{"formula": "aqueous cleavage of the Si-As bond of SiH2(OH)-AsH2 (a cluster model of arsenic-doped silicon) by acid hydrolysis with H3O⁺", "case": "associative pathway, 3 additional explicit waters, etchant concentration 1 mol/L", "xc": "ωB97M-V/SMD//B3LYP-D4", "remark": "this method missed its lab check; probably too high, as the hydronium must stay beside the bond", "electronic energy of the reactant complex relative to the separated reactants [kJ/mol]": -31.5, "electronic energy of the first transition state relative to the separated reactants (2 H transfers) [kJ/mol]": 32.6, "electronic energy of the first intermediate relative to the separated reactants (with the bond whole) [kJ/mol]": 8.5, "electronic energy of the second intermediate relative to the separated reactants (adduct) [kJ/mol]": -13.2, "electronic energy of the product complex relative to the separated reactants [kJ/mol]": -87.5}
{"formula": "Si-Ge bond oxidation of the SiGe model cluster Si(OH)3-GeH3 by aqueous peroxyacetic acid/HF", "case": "extra explicit H2O: 3, etchant: 1 M and preassociated, oxidation: multistep", "xc": "ωB97M-V/SMD//B3LYP-D4", "remark": "this method missed its lab check", "electronic energy of the reactant complex relative to the separated reactants [kJ/mol]": -49.0, "electronic energy of the first transition state relative to the separated reactants (Si-O forms and H transfer) [kJ/mol]": 3.1, "electronic energy of the intermediate relative to the separated reactants (adduct) [kJ/mol]": -4.9, "electronic energy of the second transition state relative to the separated reactants (Ge-O forms, Si-Ge breaks and O-O breaks) [kJ/mol]": 20.7, "electronic energy of the product complex relative to the separated reactants [kJ/mol]": -549.1}
{"formula": "Ge–Si oxidation by H2SO5(aq) in SiGe modeled as the GeH(SiH3)(OH)-SiH3 cluster", "case": "3 additional explicit water molecules, 1 M preassociated etchant, single-step oxidation", "xc": "ωB97M-V/SMD//B3LYP-D4", "remark": "this method missed its lab check", "electronic energy of the reactant complex relative to the separated reactants [kJ/mol]": -49.6, "electronic energy of the transition state relative to the separated reactants (Ge-O forms, Si-O forms, Ge-Si breaks, O-O breaks and 3 H transfers) [kJ/mol]": 29.9, "electronic energy of the product complex relative to the separated reactants [kJ/mol]": -510.4}
{"formula": "HF-mediated Si–N bond cleavage in the SiF3-NHSiH3 cluster model of SiN_x in water", "case": "associative pathway, 4 additional explicit waters, etchant concentration 1 mol/L", "xc": "ωB97M-V/SMD//B3LYP-D4", "remark": "this method missed its lab check", "electronic energy of the reactant complex relative to the separated reactants [kJ/mol]": -24.2, "electronic energy of the first transition state relative to the separated reactants (Si-F forms and H transfer) [kJ/mol]": -27.8, "electronic energy of the first intermediate relative to the separated reactants (adduct) [kJ/mol]": -79.0, "electronic energy of the second transition state relative to the separated reactants (H transfer) [kJ/mol]": -61.9, "electronic energy of the second intermediate relative to the separated reactants (adduct) [kJ/mol]": -89.6, "electronic energy of the third transition state relative to the separated reactants (Si-O forms) [kJ/mol]": -79.5}
{"formula": "Si–O bond cleavage in SiF3-OAl(OH)2(H2O) (aluminum silicate cluster model) by OH⁻ in aqueous solution", "case": "associative pathway, 3 additional explicit waters, etchant concentration 1 mol/L", "xc": "ωB97M-V/SMD//B3LYP-D4", "remark": "this method missed its lab check; includes the metal's uptake of water; the metal may hold too few waters; forms with a further bridge, which can be much lower, were left out", "electronic energy of the reactant complex relative to the separated reactants [kJ/mol]": -151.2, "electronic energy of the first transition state relative to the separated reactants (Si-O forms) [kJ/mol]": -137.8, "electronic energy of the first intermediate relative to the separated reactants (adduct) [kJ/mol]": -151.4, "electronic energy of the second transition state relative to the separated reactants (2 H transfers) [kJ/mol]": -127.8, "electronic energy of the second intermediate relative to the separated reactants (adduct) [kJ/mol]": -169.4, "electronic energy of the third transition state relative to the separated reactants (H transfer) [kJ/mol]": -140.5}
{"formula": "aqueous Si(OH)3-OSi(OSiH3)3 + H3PO4 reaction (Si–O cleavage, SiO2 cluster model)", "case": "associative pathway, 3 additional explicit waters, etchant concentration 1 mol/L", "xc": "ωB97M-V/SMD//B3LYP-D4", "remark": "this method missed its lab check", "electronic energy of the reactant complex relative to the separated reactants [kJ/mol]": -62.4, "electronic energy of the first transition state relative to the separated reactants (Si-O forms) [kJ/mol]": -28.3, "electronic energy of the first intermediate relative to the separated reactants (adduct) [kJ/mol]": -29.3, "electronic energy of the second transition state relative to the separated reactants (H transfer) [kJ/mol]": -14.4, "electronic energy of the second intermediate relative to the separated reactants (adduct) [kJ/mol]": -21.2, "electronic energy of the third transition state relative to the separated reactants (Si-O breaks) [kJ/mol]": -12.3}
{"formula": "the aqueous cleavage of the Si-Si bond of SiF3-Si(SiH3)(GeH3)2 (a cluster model of SiGe) by HF", "case": "3 further explicit waters, etchant at 1 mol/L, associative path", "xc": "ωB97M-V/SMD//B3LYP-D4", "remark": "this method missed its lab check", "electronic energy of the reactant complex relative to the separated reactants [kJ/mol]": -29.8, "electronic energy of the first transition state relative to the separated reactants (Si-F forms and H transfer) [kJ/mol]": -25.7, "electronic energy of the first intermediate relative to the separated reactants (adduct) [kJ/mol]": -59.7, "electronic energy of the second transition state relative to the separated reactants (Si-Si breaks) [kJ/mol]": 30.3, "electronic energy of the second intermediate relative to the separated reactants (with the bond broken and a new group on the center) [kJ/mol]": 17.8, "electronic energy of the third transition state relative to the separated reactants (Si-O forms and H transfer) [kJ/mol]": 21.6}
{"formula": "the aqueous cleavage of the Ge-O bond of Ge(OGeH3)2(OH)-OGeH3 (a cluster model of GeO2) by OH⁻", "case": "3 further explicit waters, etchant at 1 mol/L, associative path", "xc": "ωB97M-V/SMD//B3LYP-D4", "remark": "this method missed its lab check", "electronic energy of the reactant complex relative to the separated reactants [kJ/mol]": -77.1, "electronic energy of the first transition state relative to the separated reactants (Ge-O forms and 2 H transfers) [kJ/mol]": -41.1, "electronic energy of the intermediate relative to the separated reactants (adduct) [kJ/mol]": -92.1, "electronic energy of the second transition state relative to the separated reactants (Ge-O breaks) [kJ/mol]": -47.0, "electronic energy of the product complex relative to the separated reactants [kJ/mol]": -79.2}
{"formula": "aqueous cleavage of the Si-N bond of SiCl(OH)2-NHSiH3 (a cluster model of nitride with leftover Cl) by HF with H3PO4", "case": "microsolvated by 3 additional H2O, c(preassociated etchant) = 1 mol/L, associative path", "xc": "ωB97M-V/SMD//B3LYP-D4", "remark": "this method missed its lab check", "electronic energy of the reactant complex relative to the separated reactants [kJ/mol]": -44.5, "electronic energy of the first transition state relative to the separated reactants (Si-O forms and H transfer) [kJ/mol]": -23.0, "electronic energy of the first intermediate relative to the separated reactants (adduct) [kJ/mol]": -24.7, "electronic energy of the second transition state relative to the separated reactants (H transfer) [kJ/mol]": -20.5, "electronic energy of the second intermediate relative to the separated reactants (adduct) [kJ/mol]": -54.0, "electronic energy of the third transition state relative to the separated reactants (Si-F forms and 2 H transfers) [kJ/mol]": -30.1}
{"formula": "the aqueous cleavage of the Si-O bond of SiF3-OAl(OH)2(H2O) (a cluster model of a silicate of Al) by H3PO4", "case": "3 further explicit waters, etchant at 1 mol/L, associative path", "xc": "ωB97M-V/SMD//B3LYP-D4", "remark": "this method missed its lab check; includes the metal's uptake of water; the metal may hold too few waters; forms with a further bridge, which can be much lower, were left out", "electronic energy of the reactant complex relative to the separated reactants [kJ/mol]": -113.4, "electronic energy of the first transition state relative to the separated reactants (Si-O forms and H transfer) [kJ/mol]": -88.6, "electronic energy of the first intermediate relative to the separated reactants (adduct) [kJ/mol]": -126.2, "electronic energy of the second transition state relative to the separated reactants (2 H transfers) [kJ/mol]": -75.1, "electronic energy of the second intermediate relative to the separated reactants (adduct) [kJ/mol]": -103.3, "electronic energy of the third transition state relative to the separated reactants (Si-O forms) [kJ/mol]": -95.5}
{"formula": "Si–O bond cleavage in Si(OH)3-OSi(OH)2F (a cluster model of SiO2) by OH⁻ in aqueous solution", "case": "associative pathway, 3 additional explicit waters, etchant concentration 1 mol/L", "xc": "ωB97M-V/SMD//B3LYP-D4", "remark": "this method missed its lab check", "electronic energy of the reactant complex relative to the separated reactants [kJ/mol]": -127.8, "electronic energy of the first transition state relative to the separated reactants (Si-O forms and 2 H transfers) [kJ/mol]": -66.9, "electronic energy of the intermediate relative to the separated reactants (adduct) [kJ/mol]": -110.0, "electronic energy of the second transition state relative to the separated reactants (Si-O breaks) [kJ/mol]": -82.2, "electronic energy of the product complex relative to the separated reactants [kJ/mol]": -118.0}
{"formula": "Ge-Ge bond oxidation of Ge(OH)3-GeH3 (germanium cluster model) by H2O2 with F⁻ in aqueous solution", "case": "extra explicit H2O: 3, etchant: 1 M and preassociated, oxidation: multistep", "xc": "ωB97M-V/SMD//B3LYP-D4", "remark": "this method missed its lab check", "electronic energy of the reactant complex relative to the separated reactants [kJ/mol]": -57.0, "electronic energy of the first transition state relative to the separated reactants (Ge-O forms and H transfer) [kJ/mol]": -5.1, "electronic energy of the intermediate relative to the separated reactants (adduct) [kJ/mol]": -7.8, "electronic energy of the product complex relative to the separated reactants [kJ/mol]": -423.3}
{"formula": "Si-O bond cleavage in Si(OH)3-OH by H3PO4 in aqueous solution", "case": "1 explicit waters beyond the reactants, c(etchant) = 1 mol/L, associative", "xc": "ωB97M-V/SMD//B3LYP-D4", "remark": "this method missed its lab check", "electronic energy of the reactant complex relative to the separated reactants [kJ/mol]": -48.5, "electronic energy of the first transition state relative to the separated reactants (Si-O forms and H transfer) [kJ/mol]": -10.1, "electronic energy of the first intermediate relative to the separated reactants (adduct) [kJ/mol]": -13.5, "electronic energy of the second transition state relative to the separated reactants (H transfer) [kJ/mol]": -7.7, "electronic energy of the second intermediate relative to the separated reactants (adduct) [kJ/mol]": -32.8, "electronic energy of the third transition state relative to the separated reactants (Si-O breaks) [kJ/mol]": -27.1}
{"formula": "aqueous cleavage of the Si-O bond of Si(OH)3-OC(O)CH3 (a cluster model of deposited SiO2) by acid hydrolysis with H3O⁺", "case": "associative pathway, 3 additional explicit waters, etchant concentration 1 mol/L", "xc": "ωB97M-V/SMD//B3LYP-D4", "remark": "this method missed its lab check; probably too high, as the hydronium must stay beside the bond", "electronic energy of the reactant complex relative to the separated reactants [kJ/mol]": -43.0, "electronic energy of the first transition state relative to the separated reactants (Si-O forms) [kJ/mol]": -18.8, "electronic energy of the intermediate relative to the separated reactants (adduct) [kJ/mol]": -32.1, "electronic energy of the second transition state relative to the separated reactants (Si-O breaks and H transfer) [kJ/mol]": -24.3, "electronic energy of the product complex relative to the separated reactants [kJ/mol]": -55.4}
{"formula": "aqueous Si(OH)2F-OSiH3 + F⁻ reaction (Si–O cleavage, SiO2 cluster model)", "case": "1 explicit waters beyond the reactants, c(etchant) = 1 mol/L, associative", "xc": "ωB97M-V/SMD//B3LYP-D4", "remark": "this method missed its lab check; with so few waters the separated reactants lie too high, so the etchant seems too reactive", "electronic energy of the reactant complex relative to the separated reactants [kJ/mol]": -70.7, "electronic energy of the first transition state relative to the separated reactants (Si-F forms) [kJ/mol]": -68.5, "electronic energy of the intermediate relative to the separated reactants (adduct) [kJ/mol]": -97.3, "electronic energy of the second transition state relative to the separated reactants (Si-O breaks and H transfer) [kJ/mol]": -33.1, "electronic energy of the product complex relative to the separated reactants [kJ/mol]": -90.3}
{"formula": "the aqueous cleavage of the Si-O bond of Si(CF3)(OH)2-OSiH3 (a cluster model of a low-k film or a silane's monolayer) by F⁻", "case": "3 further explicit waters, etchant at 1 mol/L, associative path", "xc": "ωB97M-V/SMD//B3LYP-D4", "remark": "this method missed its lab check", "electronic energy of the reactant complex relative to the separated reactants [kJ/mol]": -70.1, "electronic energy of the first transition state relative to the separated reactants (Si-F forms) [kJ/mol]": -63.2, "electronic energy of the intermediate relative to the separated reactants (adduct) [kJ/mol]": -107.2, "electronic energy of the second transition state relative to the separated reactants (Si-O breaks) [kJ/mol]": -23.3, "electronic energy of the product complex relative to the separated reactants [kJ/mol]": -91.6}
{"formula": "aqueous SnF3-OSn(OH)3 + HCl reaction (Sn–O cleavage, SnO2 cluster model)", "case": "microsolvated by 3 additional H2O, c(preassociated etchant) = 1 mol/L, entering ligand first adds to the metal center", "xc": "ωB97M-V/SMD//B3LYP-D4", "remark": "this method missed its lab check; includes the metal's uptake of water; the metal may hold too few waters; forms with a further bridge, which can be much lower, were left out", "electronic energy of the reactant complex relative to the separated reactants [kJ/mol]": -226.5, "electronic energy of the first transition state relative to the separated reactants (Sn-Cl forms) [kJ/mol]": -195.0, "electronic energy of the intermediate relative to the separated reactants (with the bond whole and a new group other than water on the metal) [kJ/mol]": -281.5, "electronic energy of the second transition state relative to the separated reactants (Sn-O breaks) [kJ/mol]": -216.3, "electronic energy of the product complex relative to the separated reactants [kJ/mol]": -244.8}
{"formula": "hydrolysis of the Si-Si bond in Si(OH)3-SiF3 (a cluster model of silicon) in aqueous solution", "case": "associative pathway in pure water, 3 extra explicit H2O", "xc": "ωB97M-V/SMD//B3LYP-D4", "remark": "this method missed its lab check", "electronic energy of the reactant complex relative to the separated reactants [kJ/mol]": -45.5, "electronic energy of the first transition state relative to the separated reactants (Si-O forms) [kJ/mol]": -24.3, "electronic energy of the first intermediate relative to the separated reactants (adduct) [kJ/mol]": -30.9, "electronic energy of the second transition state relative to the separated reactants (Si-Si breaks and H transfer) [kJ/mol]": 5.9, "electronic energy of the second intermediate relative to the separated reactants (with the bond broken and a new group on the center) [kJ/mol]": -46.5, "electronic energy of the third transition state relative to the separated reactants (H transfer) [kJ/mol]": -34.2}
{"formula": "aqueous MoO2(OH)-OMoO2OH + H2O2 reaction (Mo–O cleaved, etchant O–O bond preserved, MoO3 cluster model)", "case": "with 3 extra explicit water molecules and 1 M etchant, route where the new group first attaches to the metal", "xc": "ωB97M-V/SMD//B3LYP-D4", "remark": "this method missed its lab check; includes the metal's uptake of water; the metal may hold too few waters; forms with a further bridge, which can be much lower, were left out", "electronic energy of the reactant complex relative to the separated reactants [kJ/mol]": -75.1, "electronic energy of the first transition state relative to the separated reactants (Mo-O forms) [kJ/mol]": -54.0, "electronic energy of the first intermediate relative to the separated reactants (with the bond whole and a new group other than water on the metal) [kJ/mol]": -72.0, "electronic energy of the second intermediate relative to the separated reactants (with the bond whole and a new group other than water on the metal) [kJ/mol]": -86.6, "electronic energy of the third transition state relative to the separated reactants (H transfer) [kJ/mol]": -47.1}
{"formula": "Zr–O bond cleavage in Zr(OH)3-OZr(OH)3 (a cluster model of ZrO2) by HF2⁻ in aqueous solution", "case": "1 further explicit water, [etchant] = 1 M, path with the metal binding the incoming group first", "xc": "ωB97M-V/SMD//B3LYP-D4", "remark": "this method missed its lab check; includes the metal's uptake of water; the metal may hold too few waters; with so few waters the separated reactants lie too high, so the etchant seems too reactive; forms with a further bridge, which can be much lower, were left out", "electronic energy of the reactant complex relative to the separated reactants [kJ/mol]": -82.3, "electronic energy of the first transition state relative to the separated reactants (Zr-F forms) [kJ/mol]": -61.9, "electronic energy of the first intermediate relative to the separated reactants (with the bond whole and a new group other than water on the metal) [kJ/mol]": -151.3, "electronic energy of the second transition state relative to the separated reactants (Zr-F forms) [kJ/mol]": -122.7, "electronic energy of the second intermediate relative to the separated reactants (with the bond whole and a new group other than water on the metal) [kJ/mol]": -201.7, "electronic energy of the third transition state relative to the separated reactants (H transfer) [kJ/mol]": -137.1}
{"formula": "the aqueous cleavage of the Al-N bond of AlCl2(H2O)-NH2 (a cluster model of AlN) by acid hydrolysis with H3O⁺", "case": "3 further explicit waters, etchant at 1 mol/L, hydrolysis", "xc": "ωB97M-V/SMD//B3LYP-D4", "remark": "this method missed its lab check; includes the metal's uptake of water; the metal may hold too few waters", "electronic energy of the reactant complex relative to the separated reactants [kJ/mol]": -101.6, "electronic energy of the transition state relative to the separated reactants (Al-N breaks and H transfer) [kJ/mol]": -29.2, "electronic energy of the product complex relative to the separated reactants [kJ/mol]": -86.4}
{"formula": "Si-Si bond breaking in Si(OH)F-Si by HF2⁻/NH4⁺ in water, edge site, ten-atom Si cage with H termination, (100)-face cluster model", "case": "microsolvated by 3 additional H2O, c(preassociated etchant) = 1 mol/L, associative path", "xc": "ωB97M-V/SMD//B3LYP-D4", "remark": "this method missed its lab check", "electronic energy of the reactant complex relative to the separated reactants [kJ/mol]": -40.4, "electronic energy of the first transition state relative to the separated reactants (Si-F forms and 2 H transfers) [kJ/mol]": -32.3, "electronic energy of the first intermediate relative to the separated reactants (adduct) [kJ/mol]": -56.8, "electronic energy of the second transition state relative to the separated reactants (Si-Si breaks) [kJ/mol]": -19.7, "electronic energy of the second intermediate relative to the separated reactants (with the bond broken and a new group on the center) [kJ/mol]": -25.2, "electronic energy of the third transition state relative to the separated reactants (2 H transfers) [kJ/mol]": -15.4}
{"formula": "aqueous Si(OH)3-OSiH3 + H3PO4 reaction (Si–O cleavage, SiO2 cluster model)", "case": "no further explicit solvent waters, etchant at 1 M, associative pathway", "xc": "ωB97M-V/SMD//B3LYP-D4", "remark": "this method missed its lab check", "electronic energy of the reactant complex relative to the separated reactants [kJ/mol]": -42.7, "electronic energy of the first transition state relative to the separated reactants (Si-O forms and H transfer) [kJ/mol]": 19.0, "electronic energy of the intermediate relative to the separated reactants (adduct) [kJ/mol]": -4.9, "electronic energy of the second transition state relative to the separated reactants (Si-O breaks) [kJ/mol]": -1.4, "electronic energy of the product complex relative to the separated reactants [kJ/mol]": -26.5}
{"formula": "aqueous MoO2(OH)-OMoO2OH + H3PO4 reaction (Mo–O cleavage, MoO3 cluster model)", "case": "no additional explicit H2O molecules, 1 mol/L etchant, path in which the incoming group first binds to the metal", "xc": "ωB97M-V/SMD//B3LYP-D4", "remark": "this method missed its lab check; includes the metal's uptake of water; the metal may hold too few waters; forms with a further bridge, which can be much lower, were left out", "electronic energy of the reactant complex relative to the separated reactants [kJ/mol]": -55.2, "electronic energy of the first transition state relative to the separated reactants (Mo-O forms) [kJ/mol]": -50.9, "electronic energy of the first intermediate relative to the separated reactants (with the bond whole and a new group other than water on the metal) [kJ/mol]": -73.3, "electronic energy of the second transition state relative to the separated reactants (H transfer) [kJ/mol]": -21.0, "electronic energy of the second intermediate relative to the separated reactants (with the bond whole and a new group other than water on the metal) [kJ/mol]": -37.1, "electronic energy of the third transition state relative to the separated reactants (Mo-O breaks) [kJ/mol]": -29.6}